Calculated properties

* Ac₂RhSi₃ (space group Fmmm): r²SCAN ⟨ε2^inter⟩ (800–2500 nm) 25
* CsPuMo₂O₈ (space group P-3m1): HSE06 calculated band gap 2.52 eV